compound & space group & system & functional & remark & result \\
\hline
Cu$_3$In & Pm-3m & keeping the Ag$_3$In lattice & PBE+SOC & - & density of states within about 0.2 eV of the Fermi level 0.363 states/eV per atom; mean Fermi velocity 10.48 10⁵ m/s \\
TaMnH & Amm2 & - & PW91 & - & density of states within about 0.2 eV of the Fermi level 0.478 states/eV per atom; mean Fermi velocity 4.921 10⁵ m/s; spin polarisation near the Fermi level 17.79 %; largest spin moment on one atom 1.518 μB \\
NbTa & Cmmm & - & DFT-LDA & - & density of states within about 0.2 eV of the Fermi level 1.394 states/eV per atom; mean Fermi velocity 5.439 10⁵ m/s \\
ZrGa2-type TiAl$_2$ & - & -3.6% biaxial strain in (001), no Poisson relaxation & DFT (PBEsol) & - & density of states within about 0.2 eV of the Fermi level 0.399 states/eV per atom; energy relative to the unstrained cell 38.42 meV/atom; mean in-plane stress, positive in tension -11.79 GPa \\
Ta2Nb3C5 & R-3m & on the lattice of Ta2Nb3N5 & DFT-LDA & - & density of states within about 0.2 eV of the Fermi level 0.341 states/eV per atom \\
Bi$_2$RuFeO$_6$ & R3 & (11-20) biaxial strain, ε = -1% & DFT (PBEsol) & doubtful & density of states within about 0.2 eV of the Fermi level 0.659 states/eV per atom; spin polarisation near the Fermi level 20.56 % \\
ZrTi$_3$Si$_4$ & Pm & - & DFT (PBEsol) & - & density of states within about 0.2 eV of the Fermi level 0.301 states/eV per atom \\
HfZrN & Cmmm & -2% [010] uniaxial strain & r2SCAN meta-GGA & - & density of states within about 0.2 eV of the Fermi level 0.408 states/eV per atom; energy relative to the unstrained cell 6.200 meV/atom; uniaxial stress, positive in tension -6.455 GPa \\